Computed values

TiFeMo (Imma) / HSE06 hybrid DFT / ΔEf: 0.41 eV per atom
Y2Fe4Si3Ge (Amm2, orthorhombic) / PET-OMat-S (machine-learned potential) / V/N: 15.2 Å³/atom
Ba2Ir2RhAuB4 (C222) / r2SCAN meta-GGA / ΔEf: -0.38 eV per atom
HfTa5N6 (P-6m2) / r2SCAN meta-GGA / ΔEf: -1.33 eV per atom
Li3RhO4 (Cmmm, orthorhombic), biaxially strained by +1% in the (010) plane / HSE06 hybrid DFT / calculated energy gap: 2.17 eV
Si3CGe2 (I-4m2, tetragonal), -3.6% strain applied along the [110] axis / r2SCAN meta-GGA / density of states N(E) averaged over approximately EF ± 0.2 eV: 0.054 states/eV per atom / strain energy per atom: 10.42 meV atom⁻¹ / σ (uniaxial, tension positive): -5.228 GPa
gamma-Si3N4 (Fd-3m), +4.5% uniaxial strain along [111] / r2SCAN meta-GGA / strain energy per atom: 38.00 meV atom⁻¹ / σ (uniaxial, tension positive): 32.21 GPa
K3Tl2InI6 (Cm, monoclinic) / DFT-LDA (remark: doubtful: it includes the strain energy of another functional's geometry) / mixing energy relative to KTlI2 and KInI2 in the R3m structure: -0.012 meV atom⁻¹
LaZnAl2Si (I4mm) / r²SCAN-L (remark: doubtful: it includes the strain energy of another functional's geometry) / ΔEf: -0.46 eV per atom
L12 NbRu3 (Pm-3m, cubic), -1% strain applied along the [001] axis / HSE06 hybrid DFT / density of states N(E) averaged over approximately EF ± 0.2 eV: 0.881 states/eV per atom / average vF: 6.057 10⁵ m/s / strain energy per atom: 1.109 meV atom⁻¹ / σ (uniaxial, tension positive): -2.344 GPa
Au2HgGeTe4 (I-42m, tetragonal), -1% strain applied along the [100] axis / OFR2 / density of states N(E) averaged over approximately EF ± 0.2 eV: 0.136 states/eV per atom
ZrTaGe2Si2 (C2/m, monoclinic) / SOGGA (remark: doubtful: it includes the strain energy of another functional's geometry) / ΔEf: -0.45 eV per atom